Calculated properties

Task: estimate the PET-OMat-S (machine-learned potential) result for InSc$_{4}$MgC$_{2}$ (space group #187).
Answer: lowest optical-branch frequency at the BZ center (negative for an imaginary mode) 44.94 cm⁻¹

Task: estimate the MACE-MPA-0 (machine-learned potential) result for In$_{3}$AuAg (space group #10).
Answer: lowest optical-branch frequency at the BZ center (negative for an imaginary mode) 12.22 cm⁻¹

Q: What does SevenNet-l3i5 (machine-learned potential) give for Pt$_{6}$CrV (space group #123)?
A: The lowest optical-branch frequency at the BZ center (negative for an imaginary mode) is 71.57 cm⁻¹.

Q: What does PET-MAD-S 1.6 (machine-learned potential) give for Sc$_{2}$MgGe$_{2}$ (space group #127)?
A: The lowest optical-branch frequency at the BZ center (negative for an imaginary mode) is 128.8 cm⁻¹.

Task: estimate the EAM (force field) result for Pt$_{3}$Co (space group #65).
Answer: lowest optical-branch frequency at the BZ center (negative for an imaginary mode) 71.24 cm⁻¹

Q: What does SevenNet-l3i5 (machine-learned potential) give for Pd8In2SnPbSb4 (space group Cmmm)?
A: The lowest optical-branch frequency at the BZ center (negative for an imaginary mode) is -70.85 cm⁻¹.

Task: estimate the PBEsol result for MgSn2Sb2 (space group R-3m).
Answer: lowest optical-branch frequency at the BZ center (negative for an imaginary mode) 59.05 cm⁻¹

Task: estimate the MACE-MPA-0 (machine-learned potential) result for Cr$_{7}$LaO$_{12}$ (space group #204).
Answer: lowest optical-branch frequency at the BZ center (negative for an imaginary mode) -69.83 cm⁻¹

Task: estimate the MACE-MPA-0 (machine-learned potential) result for Hf$_{4}$C$_{3}$S (space group #65).
Answer: lowest optical-branch frequency at the BZ center (negative for an imaginary mode) 78.24 cm⁻¹

Task: estimate the MACE-MPA-0 (machine-learned potential) result for Ir$_{2}$PtCuCo$_{2}$Si$_{6}$ (space group #6).
Answer: lowest optical-branch frequency at the BZ center (negative for an imaginary mode) 49.51 cm⁻¹

Q: What does EAM (force field) give for FePt5 (space group Cmmm)?
A: The lowest optical-branch frequency at the BZ center (negative for an imaginary mode) is 91.85 cm⁻¹.

Task: estimate the MACE-MPA-0 (machine-learned potential) result for SnLa$_{4}$Mg$_{3}$ (space group #166).
Answer: lowest optical-branch frequency at the BZ center (negative for an imaginary mode) 54.02 cm⁻¹

Q: What does PBEsol give for AlIrTiBe (space group #216)?
A: The lowest optical-branch frequency at the BZ center (negative for an imaginary mode) is 198.6 cm⁻¹ and the signed birefringence (n$_{ε}$ − n$_{ω}$) is 0.000.

Q: What does PBEsol give for ordered Hf$_{0.5}$Zr$_{0.5}$IrCoIn (space group #115)?
A: The lowest optical-branch frequency at the BZ center (negative for an imaginary mode) is 79.70 cm⁻¹.

Q: What does PET-OMat-S (machine-learned potential) give for Ga$_{2}$NbTa$_{2}$ (space group #127)?
A: The lowest optical-branch frequency at the BZ center (negative for an imaginary mode) is 67.41 cm⁻¹.

Q: What does MACE-MPA-0 (machine-learned potential) give for Ti$_{4}$ZnCaO$_{8}$ (space group #38)?
A: The lowest optical-branch frequency at the BZ center (negative for an imaginary mode) is 28.42 cm⁻¹.